DFT results

With harmonic transition-state theory on rev-vdW-DF2, we obtain for Al(C₂H₅)₃* → Al(C₂H₅)₂* + C₂H₅* on the Al/Cu-terminated η2-CuAl(001) surface, indexed with b < c < a (remark: this method missed its lab check on barriers; the saddle has no imaginary mode on a rigid slab) a log10 of the forward rate constant in s⁻¹ at 200 °C of 11.9, a log10 of the forward rate constant in s⁻¹ at 300 °C of 11.9, a log10 of the forward rate constant in s⁻¹ at 400 °C of 12.0, a log10 of the site-normalized backward rate constant in s⁻¹ at unit coverages, 300 °C of 8.1 and a base-10 logarithm of the reactive sticking coefficient at 300 °C of 0.0. Calculations on the reaction Co(acac)3* → Co(acac)2* + acac* on Co/Si-terminated CoSi(100) precovered with 2.6 CH3 per nm² (1.56 nm² cell, acac: acetylacetonate) with harmonic transition-state theory on rev-vdW-DF2 (remark: this method missed its lab check on clean surfaces' barriers; the surface itself rearranges; DFT didn't follow the whole path; an earlier saddle may be higher; may be too fast, as any rise to the separated fragments isn't counted) yield a log10 of the forward rate constant in s⁻¹ at 200 °C of 0.7, a log10 of the forward rate constant in s⁻¹ at 300 °C of 2.7 and a log10 of the forward rate constant in s⁻¹ at 400 °C of 4.1. With harmonic transition-state theory on optB88-vdW//rev-vdW-DF2, we obtain for the reaction Hf(HCl)Cp2(NH)Cl* → HfCp2(NH)Cl* + HCl* on Hf/N-terminated HfN(100) (remark: the same calculation in rev-vdW-DF2 missed its lab check on barriers; an adsorbate's ring lies on the surface, and has nearly left its metal; the barrier may be far too high, as the path may not begin at the reactant's lowest pose; a reactant or product has no intact minimum) a log10 of the forward rate constant in s⁻¹ at 200 °C of -6.2, a log10 of the forward rate constant in s⁻¹ at 300 °C of -2.7 and a log10 of the forward rate constant in s⁻¹ at 400 °C of -0.2. With harmonic transition-state theory on RPBE//rev-vdW-DF2, we obtain for the reaction SiHCl₃* → SiHCl₂* + Cl* on Si-terminated NbSi₂(101̄2) precovered with 3.9 CH₃O per nm² (A = 1.53 nm²) (remark: it may split as it lands; the path may rise further; only an estimate, as no saddle converged; may be too fast, as any rise to the separated fragments isn't counted; the reactant is unbound in this method, so this means little) a log10 of the forward rate constant in s⁻¹ at 200 °C of 5.3, a log10 of the forward rate constant in s⁻¹ at 300 °C of 6.4 and a log10 of the forward rate constant in s⁻¹ at 400 °C of 7.3.